With r2SCAN+rVV10, we obtain for the clean AlN(10-10) surface with an adsorbed Nb_4 cluster (lowest-energy non-flat-lying structure) a shortest Nb-Nb internuclear distance in the cluster of 2.32 angstrom, a shortest distance to a surface N atom of 2.07 angstrom, a net spin magnetization of the cluster by Hirshfeld partitioning of 1.6 μB and an energy to detach the cluster from the support with its shape held frozen (positive if bound) of 7.56 eV.